{"formula": "Nb6Ni7", "case": "(10-11) film, about 8 Å thick, with Ti for the outermost Nb", "xc": "r2SCAN meta-GGA", "electron work function [eV]": 4.2}
{"formula": "Sc3RuRh2Ga3", "sg": "P-62m", "case": "(10-10) surface, 18.9 Å film", "xc": "BEEF-vdW", "electron work function [eV]": 4.0}
{"formula": "Sr5Si4", "case": "(010) film, about 7 Å thick, with Ba for the outermost Sr", "xc": "HSE06 hybrid DFT", "remark": "doubtful: this k-mesh is coarse for a metal", "electron work function [eV]": 2.9}
{"formula": "ScNi2Ge3", "sg": "I4/mmm", "case": "(001) surface, 11.9 Å film", "xc": "HISS", "electron work function [eV]": 5.3}
{"formula": "AgTi2 (100) surface", "sg": "I4/mmm, #139", "case": "film thickness 7.3 Å", "xc": "BEEF-vdW", "electron work function [eV]": 3.7}
{"formula": "RuTaZr", "case": "thin film exposing the (110) face, with a thickness of about 11 Å", "xc": "r2SCAN meta-GGA", "electron work function [eV]": 4.0}
{"formula": "Ni4Pd2Pt (11-20) surface", "sg": "R3m, #160", "case": "film thickness 6.6 Å", "xc": "r2SCAN meta-GGA", "electron work function [eV]": 4.5}
{"formula": "PtSe4", "sg": "P2_1/c, #14", "case": "ultrathin sheet, 2L", "xc": "TM", "electron work function [eV]": 4.9}